When GeSiO4 (P-6m2) is calculated with r2SCAN, the me* is 0.54 mₑ.